When a defect pair of a N interstitial defect and a Ta-on-Hf substitution in monoclinic HfO2 in P2_1/c, No. 14 (-3 charge state, S = 1/2, symmetry close to C1) is calculated with PBEsol on HSE06 geometries, the total spin population on the Hf atoms is 0.17 electrons, the total spin population on the N atoms is 0.04 electrons, the total spin population on the O atoms is 0.25 electrons and the total spin population on the Ta atoms is 0.54 electrons.